With rVV10, we obtain for baddeleyite-type TaNO(001) surface (film thickness 10.3 Å) an ionization potential (IP) of 7.1 eV.
Calculations on hafnium orthosilicate(010) surface (space group Cmmm) (film thickness 6.6 Å) with GGA-PBEsol yield an E_vac − E_CBM of 5.3 eV.